First-principles data

## Cd4BeSe5 [I-4], (210) surface
r2SCAN+rVV10 results
ionization potential: 6.00 eV

## (121) orthorhombic strontium plumbate surface
r2SCAN+rVV10 results
ionization potential: 6.34 eV

## (01-1) Nb₂Cu₃O₈ surface [P-1, triclinic]
DFT (PBEsol) results
ionization potential: 5.61 eV

## Lu₂Hf₂O₇ (lutetium hafnate) [C2/m, monoclinic], (111) surface
r2SCAN meta-GGA results
ionization potential: 6.35 eV

## BiCrO₃ (bismuth chromite) [Pnma, orthorhombic], (100) surface
r2SCAN meta-GGA results
ionization potential: 4.99 eV

## (31-1) NbNpBa₂O₆ surface [C2/m, monoclinic]
r2SCAN meta-GGA results
ionization potential: 2.75 eV

## GaSiTe [R-3m], (0001) surface
r2SCAN+rVV10 results
ionization potential: 5.30 eV

## Sr3MoO6 [R-3], (11-20) surface
r2SCAN+rVV10 results
ionization potential: 5.20 eV